First-principles data

crystal  system  functional  remark  result
bare Ru(0001)  band of the skeletal bend at N bonded to two C and two Ru (mixed with the rock of CH3 bonded to N; the higher in wavenumber of 2 such; one mode per cell) at the reacting site after the step Ta(NMe2)5 → Ta(NMe2)4* + NMe2*, 1.0 nm² cell  PBEsol  not checked against measurements; another conformer than in r2SCAN+rVV10; the product may have lower forms  infrared band strength per cell for out-of-plane polarisation 2.2 km/mol
low-cristobalite SiO2(101) (single-silanol coverage: 4.9 nm⁻²)  band of the O-H stretch of weakly hydrogen-bonded OH bonded to Si (one mode per cell) at the reacting site after the step Zn-O-H* + Hf(NMe2)4 → Zn-O-Hf(NMe2)3* + HNMe2 (earlier: ZnMe2 binds at O-H and loses Me as CH4, then H2O replaces the grafted group's Me with OH, releasing CH4), cell covering 1.6 square nanometres  PBEsol  not checked against measurements; the product may have lower forms; rough, from few k-points  absolute IR intensity A per cell (E ∥ surface, both directions summed) 830 km/mol
β-Si3N4(0001) with 6.0 NH2 and 6.0 NH per nm²  band of the Hf-N stretch of NH2 bonded to Hf (one mode per cell) at the reacting site after the step N-Hf(NH2)(NMe2)2* + NH3 → N-Hf(NH2)2(NMe2)* + HNMe2 (earlier: Hf(NMe2)4 binds at N-H and loses NMe2 as HNMe2, then NH3 replaces the grafted group's NMe2 with NH2, releasing HNMe2), 1.5 nm² cell  r2SCAN+rVV10  not checked against measurements; the product may have lower forms; less sure, as it couples to atoms that were held  infrared band strength per cell for out-of-plane polarisation 0.8 km/mol
bare molybdenum (110) substrate  band of the bend of CH bonded to two C and two Mo (the 7th highest in wavenumber of 7 such; 3 modes per cell) at the reacting site before the step C5H5* + H* → CpH (earlier: CpH dissociates at a bond to H), cell covering 1.1 square nanometres  rev-vdW-DF2  not checked against measurements  infrared band strength per cell for out-of-plane polarisation 4.2 km/mol
hydroxylated monoclinic HfO2(-111) with terminal and bridging OH densities of 2.3 and 2.3 nm⁻² respectively  band of the O-H stretch of hydrogen-bonded OH bonded to two Hf (2 modes per cell) at the reacting site before the step O-H* + SiH3(NSi2H6) → O-SiH3* + disilazane, cell covering 1.3 square nanometres  r2SCAN+rVV10  not checked against measurements  infrared band strength per cell for out-of-plane polarisation 75 km/mol
clean Si(001)-2×1, with its top two layers of Ge  band of the rock of AsH2 bonded to Ge (one mode per cell) at the reacting site after the step AsH3(g) → AsH2* + H* (at the two atoms of one dimer (bare Ge and bare Ge)), cell covering 2.4 square nanometres  r2SCAN+rVV10  not checked against measurements; the product may have lower forms  infrared band strength per cell for out-of-plane polarisation 2.0 km/mol
bare aluminum (111) substrate  band of the symmetric C-H stretch of CH3 bonded to N (one mode per cell) at the reacting site after the step SiMe3(NMe2) → SiMe3* + NMe2*, cell covering 1.1 square nanometres  PBEsol  not checked against measurements; the product may have lower forms  infrared band strength per cell for out-of-plane polarisation 8.6 km/mol
bare W(110)  band of the bend of CH bonded to two C and W (mixed with the C-C stretch of CH bonded to two C and W; the 4th highest in wavenumber of 7 such; 2 modes per cell) at the reacting site after the step aniline → NHPh* + H* (aniline dissociates at a bond to H), 1.1 nm² cell  PBEsol  not checked against measurements; the product may have lower forms  infrared band strength per cell for out-of-plane polarisation 0.3 km/mol
H/Ge(100)-(2×1) at 1 ML coverage (one H on each dimerized Ge)  band of the C-H stretch of CH2 bonded to C and N (the higher in wavenumber of 2 such; one mode per cell) at the reacting site after the step Ge-H* + Hf(NEtMe)4 → Ge-Hf(NEtMe)3* + HNEtMe, cell covering 1.3 square nanometres  r2SCAN+rVV10  not checked against measurements; the product may have lower forms  infrared band strength per cell for out-of-plane polarisation 0.0 km/mol
bare iridium (111) substrate  band of the symmetric C-H stretch of CH3 bonded to Ir (one mode per cell) at the reacting site after the step SiMe3* → SiMe2* + Me* (earlier: SiMe3(NMe2) dissociates at its bond to NMe2), cell covering 1.0 square nanometres  r2SCAN+rVV10  not checked against measurements; the product may have lower forms  infrared band strength per cell for out-of-plane polarisation 6.0 km/mol
clean InAs(110)  band of the C-H stretch of CH3 bonded to N (the lower in wavenumber of 2 such; one mode per cell) at the reacting site after the step SiMe3(NMe2) → SiMe3* + NMe2*, cell covering 1.6 square nanometres  r2SCAN+rVV10  not checked against measurements; the product may have lower forms  infrared band strength per cell for out-of-plane polarisation 13 km/mol
hydroxylated α-Al2O3(0001) (15.3 bridging OH/nm²)  band of the O-H stretch of OH bonded to two Al (3 modes per cell) at the reacting site after the step O-H* + (O)2MoF4* → (O)3MoF3* + HF (earlier: MoF6 binds at O-H and loses F as HF, then the grafted group loses F as HF to another O-H), cell covering 1.4 square nanometres  PBEsol  not checked against measurements; the product may have lower forms; rough, from few k-points  absolute IR intensity A per cell (E ∥ surface, both directions summed) 45 km/mol
a-InGaZnO4 (6.9 OH/nm²)  band of the O-H stretch of hydrogen-bonded OH bonded to Ga and In (the higher in wavenumber of 2 such; one mode per cell) at the reacting site before the step O-H* + O-SiH2(NEt2)* → (O)2SiH2* + HNEt2 (earlier: SiH2(NEt2)2 binds at O-H and loses NEt2 as HNEt2), cell covering 1.2 square nanometres  r2SCAN+rVV10  not checked against measurements; one small patch, and a learned potential made the glass  infrared band strength per cell for out-of-plane polarisation 11 km/mol
Si0.5Ge0.5(100)-(2×1), with one H on each dimer atom  band of the Hf-N stretch of N bonded to two C and Hf (mixed with the rock of CH3 bonded to C; 2 modes per cell) at the reacting site after the step Si-H* + Hf(NEtMe)4 → Si-Hf(NEtMe)3* + HNEtMe, 1.2 nm² cell  rev-vdW-DF2  not checked against measurements; one random arrangement of the alloy; the product may have lower forms  infrared band strength per cell for out-of-plane polarisation 1.1 km/mol
zinc-blende ZnS(110) with 1 ML of H2S (one per surface Zn), one-third dissociated into SH and H  band of the S-H stretch of weakly hydrogen-bonded SH2 bonded to Zn (the lower in wavenumber of 2 such; one mode per cell) at the reacting site before the step S-H* + HfCl4 → S-HfCl3* + HCl, cell covering 1.2 square nanometres  rev-vdW-DF2  not checked against measurements  infrared band strength per cell for out-of-plane polarisation 27 km/mol
hydroxylated monoclinic ZrO2(-111), with 4.5 bridging OH per nm²  band of the Hf-O stretch of O bonded to Hf and two Zr (one mode per cell) at the reacting site after the step O-H* + HfCl4 → O-HfCl3* + HCl, 1.3 nm² cell  PBEsol  not checked against measurements; the product may have lower forms  infrared band strength per cell for out-of-plane polarisation 100 km/mol